Calculated properties

bare W(110) slab, Ge atom (in GeH; bonded to H, and to 4 W of the surface) of reacted GeH4 (split into GeH (on W) and 3 × H (on W)), at a coverage of 0.88/nm²
functional: r2SCAN ΔSCF on r2SCAN+rVV10 geometries
remark: not checked against measurements; a 3p hole stands in for the 3d one; other products may be lower
work-function-corrected Ge 3d5/2 binding energy shift vs. Ge with 4 bonded H neighbours in GeH4 vapour (Φ of the adsorbate-free surface added): -3.46 eV
Ge 3d5/2 BE shift due to initial-state effects, relative to Ge with bonds to 4 H in GeH4 vapor, with the adsorbate-free surface's WF added: 0.38 eV
screening contribution to the Ge 3d5/2 binding energy shift with respect to Ge bound to 4 H in gaseous GeH4, with the work function of the adsorbate-free surface added: -3.84 eV

bare Cu(111) slab, Ge atom (bonded to 2 H, and to 3 Cu of the surface) of intact adsorbed GeH2, at a coverage of 1.14/nm²
functional: r2SCAN ΔSCF on r2SCAN+rVV10 geometries
remark: not checked against measurements; a 3p hole stands in for the 3d one; at best metastable, as a reacted form is lower
work-function-corrected Ge 3d5/2 binding energy shift vs. Ge with 2 bonded H neighbours in GeH2 vapour (Φ of the adsorbate-free surface added): -4.15 eV
Ge 3d5/2 BE shift due to initial-state effects, relative to Ge with bonds to 2 H in GeH2 vapor, with the adsorbate-free surface's WF added: 0.06 eV
screening contribution to the Ge 3d5/2 binding energy shift with respect to Ge bound to 2 H in gaseous GeH2, with the work function of the adsorbate-free surface added: -4.21 eV